| Compound | System | Method | Remark | QCC C_Q for Zn-67 [MHz] | ηQ |
|---|---|---|---|---|---|
| amorphous InGaZnO4 of low density (5.24 g/cm³) | Zn atom (bonded to 4 O; 2.32 Å from the defect) at an O vacancy (charge +2; the missing O was bonded to 2 Ga and 1 Zn; nearest metals Ga at 1.8 Å, Ga at 2.0 Å, Zn at 2.3 Å, Zn at 3.0 Å and Zn at 3.7 Å) | DFT-r2SCAN | such values missed their lab check; a learned potential made the glass; includes a lasting rearrangement of the glass | -30.9 | 0.80 |